Q: What does r2SCAN give for a neutral Se vacancy (site 3 of 3) in a sheet of Hf2Pt2S3Se5 (36-atom cell, from the pure elements)?
A: The formation enthalpy is 1.68 eV.

Q: What does PET-OMat-S (machine-learned potential) give for Ti2NbC (C2/m, No. 12)?
A: The average volume per atom is 14.4 A^3/atom.

Task: estimate the r²SCAN-L result for a (110) slab of IrRhIn2 (Fm-3m, No. 225) (6.8-Å-thick slab).
Answer: E_vac − E_F 4.65 eV

Task: estimate the r2SCAN result for the In_{Si} defect in SiSb4Te7 (P-3m1, No. 164) (on 1 of 4 sublattice sites) (remark: doubtful: it includes the strain energy of another functional's geometry).
Answer: ΔE_sub -1.11 eV